DFT results

Task: estimate the r²SCAN result for tetragonal SrRh₂SnAs (P4/nmm).
Answer: Sr 4d partial density of states at the Fermi level per eV per Sr atom 0.46, Rh 4d partial density of states at the Fermi level per eV per Rh atom 0.81, Sn 5s partial density of states at the Fermi level per eV per Sn atom 0.043, Sn 5p partial density of states at the Fermi level per eV per Sn atom 0.50, As 4s partial density of states at the Fermi level per eV per As atom 0.038 and As 4p partial density of states at the Fermi level per eV per As atom 0.49

Task: estimate the r2SCAN+rVV10 result for monoclinic Bi₄MnS₇ (C2/m).
Answer: electron effective mass m* 0.26 mₑ

Q: What does r²SCAN give for rhombohedral MoPd₂Au (R3m)?
A: The bulk modulus K is 190 GPa.

Q: What does r²SCAN give for monoclinic La₈PdAl₂ (C2/m)?
A: The absolute value of eQV_zz/h at the aluminum nucleus is 4.39 MHz and the highest-frequency Al NQR line is 1.25 MHz.

Task: estimate the r²SCAN result for tetragonal Pt₈Ge (I4/mmm).
Answer: ⟨ε2^inter⟩ (800–2500 nm) 55

Task: estimate the r²SCAN result for Mg5AgGa4 (P4/mmm).
Answer: reflectance (λ = 450 nm) 72 %, reflectance (λ = 550 nm) 83 %, reflectance (λ = 633 nm) 88 % and reflectance (λ = 650 nm) 89 %

Task: estimate the r²SCAN result for Pm6ZnSi2S14 (P3) (remark: 4f levels left out).
Answer: energy above the convex hull 0.0 meV per atom and theoretical density 4.73 g/cm³

Task: estimate the r2SCAN+rVV10 result for rhombohedral Li₆USe₆ (R3̄m).
Answer: energy above the convex hull 93 meV per atom, cohesive energy per atom 3.72 eV per atom, theoretical density 3.87 g/cm³ and ΔEf with SOC -1.281 eV per atom